Computed values

| Crystal | Symmetry | Functional | Cell volume per atom [Å³/atom] |
|---|---|---|---|
| Li3Cu2P2 | R-3m | DFT-r2SCAN | 14.3 |
| TmNi2Sn | Fm-3m | DFT-r2SCAN | 16.1 |